At the PW6B95-D3(BJ)//ωB97X-D3(BJ) level, the gas-phase silylation Hf(N(CH3)2)4 + SiH2Cl2 → Hf(N(CH3)2)3(SiHCl2) + HN(CH3)2 (remark: not checked against measurements) shows a reaction enthalpy at 298 K of 52.4 kJ/mol.